[scalar-relativistic r2SCAN] P + Lu system (two neutral atoms in free space), b = 0 trajectory on the lowest electronic state found, as a function of relative translational energy (remark: not checked against measurements): minimum internuclear distance at a collision energy of 1 eV = 1.788 Å, minimum internuclear distance at a collision energy of 3 eV = 1.709 Å, minimum internuclear distance at a collision energy of 10 eV = 1.537 Å, minimum internuclear distance at a collision energy of 30 eV = 1.304 Å, minimum internuclear distance at a collision energy of 100 eV = 1.037 Å, minimum internuclear distance at a collision energy of 300 eV = 0.797 Å
[B2GP-PLYP-D3(BJ)//ωB97X-D3(BJ)] dissociation of OsF3 into OsF2 and F in the gas phase (remark: not checked against measurements): 0 K bond dissociation energy = 3.73 eV
[PBE0-D3(BJ)/SMD//B3LYP-D4] cleavage of the Si–Sn bond by aqueous OH⁻ in the SiH3-SnH3 cluster model of SiGeSn, extra explicit waters: 3, etchant: 1 M, mechanism: associative (remark: this method missed its lab check): largest free energy barrier at 25 °C measured from the reactants or any preceding minimum = 55.2 kJ/mol, log10 k (Eyring, per bond, k in s⁻¹, 25 °C, 1 M etchant) = 3.1
[HSE06 ΔSCF on r2SCAN geometries] amorphous In-Ga-Zn-O (In:Ga:Zn = 2:1:1), Ga atom (neighbours O at 1.79, 1.85, 1.87 and 1.88 Å; nearest metal In at 2.99 Å), sample 7, generated by quenching, no defect introduced (remark: not checked against measurements; a learned potential made the glass): XPS chemical shift ΔE_b of the Ga 2p level relative to its mean in the defect-free film = -0.10 eV
[transition-state theory on rev-vdW-DF2//r2SCAN+rVV10] amorphous HfO2 surface bearing 6.7 OH groups per nm², tetrakis(ethylmethylamido)hafnium adsorbed on a full inhibitor layer of trimethoxy(propyl)silane (bound by Si(nPr)(OMe)3 + H* → SiC5H13O2* + CH4O; 2.5 per nm²), 1.19 nm² surface unit cell, gas-phase pressure of 10 Pa (remark: not checked against measurements; one patch of a glass that a learned potential made; with estimated vibrations): log₁₀ of the equilibrium fractional surface coverage of the undissociated molecule at 250 °C, reactions excluded = -10.9
[HSE06 + transition-state theory with a kT/h prefactor] a-HfO2/a-In3GaZn2O8 interface with a nearby oxygen vacancy, 5.1 Å into the amorphous HfO2 from interface 1, total charge +1, reaction: H in the O vacancy → the vacancy + H on a nearby anion (remark: one path at one site in one model; may include a change elsewhere in the stack; not checked against measurements): common logarithm of the forward rate coefficient in s⁻¹, with zero-point correction, at 125 °C = -19.9, common logarithm of the forward rate coefficient in s⁻¹, with zero-point correction, at 400 °C = -6.2
[vdW-DF2] AlMe2Cl adsorbate on pristine TiN(100), intact molecule, surface coverage 0.86 nm^-2: minimum Cl-Ti distance between adsorbate Cl and surface Ti = 2.65 Å
[r2SCAN-D4/SMD//B3LYP-D4] aqueous Ga-P scission with HF as the etching species (Ga(OH)2(H2O)-PH2 cluster for GaP), extra explicit waters: 4, etchant: 1 M, path: new group binds to the metal first (remark: this method missed its lab check; includes the metal's uptake of water; the metal may hold too few waters): G(reactant complex) − G(separated reactants) at 25 °C = -23.2 kJ/mol, free energy of TS1 (H transfer) relative to isolated reactants at 25 °C = 19.8 kJ/mol, Gibbs energy of the first intermediate relative to the separated reactants (with the bond whole and no new group other than water on the metal, 25 °C) = 9.3 kJ/mol, Gibbs free energy of TS2 (Ga–F bond formation) relative to the separated reactants at 25 °C = 24.3 kJ/mol, ΔG(IM2) relative to isolated reactants (bond unbroken, new metal-bound group other than H₂O, T = 25 °C) = -24.1 kJ/mol, relative Gibbs energy of the post-reaction complex (25 °C, separated reactants as zero) = -38.0 kJ/mol
[r2SCAN+rVV10] amorphous SiO2 of low density, one CO molecule, at one cell's bottleneck, in a ring of 8 Si and 8 O atoms, centred 2.4 Å from the nearest atom of the undisturbed glass, closest contact C to O 2.61 Å (remark: the glass is a bond-switching model): length of the activated jump = 4.3 Å, greatest start-to-end displacement of an atom of the glass matrix in the activated hop = 0.3 Å, single-hop migration barrier from the shallower site (coarser settings) = 0.27 eV, hopping barrier for that one jump from its deeper minimum, using coarser settings = 0.66 eV
[HSE06 + Boltzmann transport with a constant mean free path] Zr5Sn3Si in P63/mcm, r2SCAN structure (remark: not checked against measurements): orbital contribution to the transverse MR ratio (3-axis avg., B·λ = 100 T·nm) = 4.0 %, orbital contribution to the transverse MR ratio (3-axis avg., B·λ = 1000 T·nm) = 80 %, longitudinal orbital MR ratio [ρ(B) − ρ(0)]/ρ(0) at Bℓ = 100 T nm, three-axis mean = 1.8 %, longitudinal orbital MR ratio [ρ(B) − ρ(0)]/ρ(0) at Bℓ = 1000 T nm, three-axis mean = 23 %
[r²SCAN] indium gallium oxide (amorphous, 1 In per 1 Ga), O atom (bonded to 3 In; 3.67 Å from the defect) at interstitial H (charge -1; as a hydroxyl; nearest metals Ga at 2.4 Å, Ga at 2.5 Å, In at 2.7 Å, In at 2.7 Å and Ga at 2.7 Å) (remark: not checked against measurements; a learned potential made the glass; metals trap two of the electrons, and in HSE06 such forms are almost never as stable as charge +1; includes a lasting rearrangement of the glass; without the cell's charged background, about 0.2 eV higher per unit of positive charge; with the core hole its sign may differ): initial-state ΔBE(O 1s) vs. the O mean in the defect-free film = -0.50 eV, initial-state O 1s core-level binding energy shift relative to the same atom in the defect-free structure = -0.24 eV
[LAK] hexagonal Ir1 Lu1 Sn1 in P-62m, hexagonal, at the r2SCAN equilibrium geometry: average carrier speed at the Fermi level = 5.04 ×10⁵ m/s